[r2SCAN] K4ZnSb2 (R-3m), (10-10) surface, 5.1 Å film: ionisation energy = 1.94 eV
[PBEsol] BiSnCuTe3 (P21/m), (010) surface plane, thickness t = 4.2 Å: ionisation energy = 4.73 eV
[r2SCAN+D4] Ga2Si2O7 (C2/m), (110) surface plane, thickness t = 9.7 Å: ionisation energy = 8.25 eV
[PBEsol] Sn2Pb2SeTe3 (C2/m), (100) surface plane, thickness t = 14.5 Å: ionisation energy = 4.86 eV
[BEEF-vdW] RaCd2P2 (P-3m1), (11-20) surface, 8.8 Å film: ionisation energy = 4.02 eV
[LDA] BiIn3S6 (P21/m), (010) surface, 5.8 Å film: ionisation energy = 5.62 eV
[r2SCAN] HfSn2GeO8 (Cmmm), (100) surface, 9.9 Å film: ionisation energy = 7.22 eV
[r2SCAN] PtSnHfSe6, substitutional antimony impurity at the tin site in a sheet, substituted fraction x = 1/4: ionisation energy = 5.54 eV
[HSE06] Al2GaScO6 (P-3m1), (10-10) surface plane, thickness t = 8.2 Å: ionisation energy = 7.22 eV
[PBEsol] YLuO4 (Cm), (010) surface plane, thickness t = 5.4 Å: ionisation energy = 3.85 eV
[MS-PBEl] Cu2SiSSe2 (Cmc21), (100) surface plane, thickness t = 5.7 Å: ionisation energy = 4.97 eV
[r2SCAN] inverse trirutile Cr2TeO6, (001) surface plane, thickness t = 4.6 Å: ionisation energy = 4.67 eV